The point defect Cr_W in C2 Si1 W1 [R3m] (1 in 7) was studied in GGA-PBE, where its a-axis lattice constant equals 3.111 Å, its unit-cell parameter c equals 16.71 Å, its ⟨dNN⟩ (dopant site, 4-fold coordination) equals 2.017 Å and its ΔV_atom/V_atom equals -0.901 %.
Within GGA-PBEsol, Ag1 Co2 Pd1 [P2/m] is found to have a N(E) within ~0.4 eV of EF of 1.201 states/eV per atom, an electron spin polarization in an energy window around EF of -76.19 %, a largest local spin magnetic moment μ_spin of 1.832 μB and an enthalpy of mixing ΔH_mix from the R-3m end members CoAg and CoPd of 18.70 meV atom⁻¹.
Within PBE+D3(BJ), Mo2 S1 Se2 Te1 [P-3m1] is found to have an a-axis lattice constant of 3.296 Å and a unit-cell parameter c of 25.66 Å.
Ga2AlSb2As [Cm] was studied in PET-OMAD-S (machine-learned potential), where its formation energy from the elements equals -0.2 eV atom⁻¹.
Within GGA-PBE, Al8 Co1 Fe4 Ni3 [Pm-3m] is found to have a net spin moment of 0.0 Bohr magnetons per atom.
A (010) film of AlBN2 (about 10 Å thick (on the ordered crystal's own axes), with In for the outermost Al) was studied in r²SCAN, where its electron work function equals 4.2 eV.
Within PBE+D3(BJ), the point defect Sb_Se (site 2 of 3) in Mo2 S1 Se3 [P3m1] (1 in 12) (remark: doubtful) is found to have a net magnetic moment of the simulation cell (spin only) of 0.269 μB and a largest local spin magnetic moment μ_spin of 0.041 μB.
C3 Hf4 N1 (11-20) [R-3m] (4.9 Å film) was studied in GGA-PBE, where its avg. NN distance rNN equals 2.246 Å, its extent of the slab's atomic coordinates along the surface normal equals 3.255 Å and its smallest interatomic separation equals 2.221 Å.
Within HSE, the point defect N_O (site 2 of 3) in Ba1 O3 Ti1 [Pmm2] (under +0.8% of biaxial strain in the (100) plane, 1 in 24) is found to have a calculated energy of the lowest unoccupied state relative to the highest occupied state of 2.000 eV, a net magnetic moment of the simulation cell (spin only) of 1 μB and a largest local spin magnetic moment μ_spin of 0.612 μB.
Within SCAN, the point defect Cu_i[0] in Mg4 Se1 Te3 [Cm] (32-atom cell) is found to have a largest local spin magnetic moment μ_spin of 0.156 μB.
Within GGA-PBE, the point defect V_Cd[0] (site 2 of 2) in Cd2 Mg1 Se4 Zn1 [I-4] (32-atom cell) (remark: doubtful: the moment doesn't fit the electron count, so bands are partly filled on this k-mesh) is found to have a net magnetic moment of the simulation cell (spin only) of 1.203 μB and a largest local spin magnetic moment μ_spin of 0.183 μB.
Ca1 Cd3 F8 [Pm-3m] was studied in PET-OMat-S (machine-learned potential), where its atomic volume equals 14 Å^3/atom.
MgSiO3 [C2/m] was studied in GGA-PBEsol, where its Debye temperature from elastic constants equals 696.4 K. Experiment gives MgSiO3 (enstatite, Pbca) a Debye temperature of 731 K (from elastic constants, from room-temperature mean sound velocity).
Within GGA-PBE, the (010) surface of LiBC5 [Amm2] (7.6 Å film) is found to have an ionization energy of 5.3 eV.
The (100) surface of CoPdGe2 [Pmn21] (8.5 Å film) was studied in r²SCAN, where its N(E) within ~0.2 eV of EF equals 0.559 states/eV per atom.
A sheet of CdGeCl6 was studied in GGA-PBE (remark: doubtful), where its harmonic mean of the directional hole effective masses equals 2.447 m_0.
Within MACE-MPA-0 (machine-learned potential), the point defect Pb_Ga in Ga2 S2 Te1 [I41md] (1 in 12) is found to have a substitution energy E_sub of 1.5 eV.
Within PBEsol+D3(BJ), Bi1 I1 Te1 [P3m1] is found to have a calculated energy gap of 1.2 eV. In experiments on it, the optical gap is 0.46 eV (E parallel to c, possibly direct transition).
Within HSE06@PBE, a 2D sheet of In2 S1 Se1 [R3m] (2 layers) (remark: doubtful) is found to have an electron affinity of 4.7 eV.
Within MACE-MPA-0 (machine-learned potential), the point defect Ta_W in Hf2 N6 Nb3 W1 [P3m1] (1 in 4) is found to have a substitution energy E_sub of -2.4 eV.
The point defect Ga_Al (next to 9 Al and 2 Ru) in Al12 Cu1 Ru1 [Amm2] (1 in 48) was studied in r2SCAN+D3(BJ)-ATM, where its N(E) within ~0.4 eV of EF equals 0.388 states/eV per atom.
Within HSE, a 2D sheet of Lu1 Nb1 S6 [Pm] (1 layer) is found to have an electron work function of 6.2 eV.
A neutral N vacancy (next to 3 Ti and 3 Zr) in ZrTiN2 [R-3m] (32-atom cell, from the pure elements) was studied in GGA-PBEsol, where its defect formation enthalpy ΔHf equals 3.1 eV.
The point defect Ta_Mo in C2 Mo1 Si1 [R3m] (25% Ta) was studied in GGA-PBE, where its a-axis lattice constant equals 3.138 Å, its unit-cell parameter c equals 16.75 Å, its ⟨dNN⟩ (dopant site, 4-fold coordination) equals 2.114 Å and its ΔV_atom/V_atom equals 1.428 %.